{"formula": "SrZnAl", "sg": "Cmce", "xc": "r2SCAN meta-GGA", "Im ε_inter at ħω = 0.5 eV": 56, "Im ε_inter at ħω = 0.75 eV": 48, "Im ε_inter at ħω = 1 eV": 32, "Im ε_inter at ħω = 1.25 eV": 28, "Im ε_inter at ħω = 1.5 eV": 17, "Im ε_inter at ħω = 2 eV": 4.9}
{"formula": "La5GeSe4", "sg": "I4/m, tetragonal", "xc": "r2SCAN+rVV10", "Im ε_inter at ħω = 3 eV": 5.0, "Im ε_inter at ħω = 5 eV": 7.6}
{"formula": "YIn2Al", "sg": "P4/mmm, tetragonal", "xc": "r2SCAN meta-GGA", "Im ε_inter at ħω = 0.5 eV": 23, "Im ε_inter at ħω = 0.75 eV": 12, "Im ε_inter at ħω = 1 eV": 17, "Im ε_inter at ħω = 1.25 eV": 34, "Im ε_inter at ħω = 1.5 eV": 42, "Im ε_inter at ħω = 2 eV": 36}
{"formula": "La4BiSe2S", "sg": "Imma, orthorhombic", "xc": "r2SCAN+rVV10", "Im ε_inter at ħω = 0.5 eV": 42, "Im ε_inter at ħω = 0.75 eV": 18, "Im ε_inter at ħω = 1 eV": 8.2, "Im ε_inter at ħω = 1.25 eV": 5.1, "Im ε_inter at ħω = 1.5 eV": 3.7, "Im ε_inter at ħω = 2 eV": 3.4}
{"formula": "Ba2PtAu3", "sg": "Pmm2, orthorhombic", "xc": "r2SCAN meta-GGA", "Im ε_inter at ħω = 0.5 eV": 21, "Im ε_inter at ħω = 0.75 eV": 8.7, "Im ε_inter at ħω = 1 eV": 6.1, "Im ε_inter at ħω = 1.25 eV": 7.8, "Im ε_inter at ħω = 1.5 eV": 12, "Im ε_inter at ħω = 2 eV": 10}
{"formula": "Ag2Au6Sn", "sg": "C2/m, monoclinic", "xc": "r2SCAN meta-GGA", "Im ε_inter at ħω = 3 eV": 7.7, "Im ε_inter at ħω = 5 eV": 4.7}
{"formula": "Sr2Pt4In3", "sg": "Cmce, orthorhombic", "xc": "r2SCAN meta-GGA", "Im ε_inter at ħω = 0.5 eV": 84, "Im ε_inter at ħω = 0.75 eV": 62, "Im ε_inter at ħω = 1 eV": 44, "Im ε_inter at ħω = 1.25 eV": 30, "Im ε_inter at ħω = 1.5 eV": 20, "Im ε_inter at ħω = 2 eV": 12}
{"formula": "Nb4SnC2Bi", "sg": "P-6m2, hexagonal", "xc": "r2SCAN meta-GGA", "Im ε_inter at ħω = 3 eV": 13, "Im ε_inter at ħω = 5 eV": 13}
{"formula": "Pd4Pt2Cu3", "sg": "C2/m, monoclinic", "xc": "r2SCAN meta-GGA", "Im ε_inter at ħω = 0.5 eV": 98, "Im ε_inter at ħω = 0.75 eV": 61, "Im ε_inter at ħω = 1 eV": 42, "Im ε_inter at ħω = 1.25 eV": 35, "Im ε_inter at ħω = 1.5 eV": 28, "Im ε_inter at ħω = 2 eV": 19}
{"formula": "Sr2NiGa3", "sg": "Pmm2", "xc": "r2SCAN meta-GGA", "Im ε_inter at ħω = 3 eV": 6.9, "Im ε_inter at ħω = 5 eV": 5.3}
{"formula": "Sn4Se3S2", "sg": "C2/m, monoclinic", "xc": "r2SCAN+rVV10", "Im ε_inter at ħω = 3 eV": 17, "Im ε_inter at ħω = 5 eV": 7.5}
{"formula": "CaLaNi2Sb2", "sg": "P63/mmc", "xc": "r2SCAN meta-GGA", "Im ε_inter at ħω = 0.5 eV": 39, "Im ε_inter at ħω = 0.75 eV": 20, "Im ε_inter at ħω = 1 eV": 21, "Im ε_inter at ħω = 1.25 eV": 14, "Im ε_inter at ħω = 1.5 eV": 11, "Im ε_inter at ħω = 2 eV": 12}